Computed values

formula	symmetry	functional	interband ε$_{2}$ at 0.5 eV	interband ε$_{2}$ at 0.75 eV	interband ε$_{2}$ at 1 eV	interband ε$_{2}$ at 1.25 eV	interband ε$_{2}$ at 1.5 eV	interband ε$_{2}$ at 2 eV
orthorhombic SrLa$_{3}$Ru intermetallic	Cmmm	DFT-r2SCAN	60	39	31	26	20	17
monoclinic Zr$_{6}$CP$_{2}$	C2/m	DFT-r2SCAN	52	32	24	24	23	19